Within DFT (PBEsol), Co3Cu3Sn2 in Pmmm (under uniaxial strain of -1% in the [010] direction) is found to have a theoretical bandgap energy of 0.00 eV.

Fe6IrSi in R-3m (on the lattice of Fe6IrGa) was studied in HSE12, where its D(E) averaged from about 0.2 eV below to about 0.2 eV above E_F equals 0.171 states/eV per atom, its spin polarisation of the electronic states near the Fermi level equals 30.21 % and its maximum local spin moment equals 3.429 μ_B.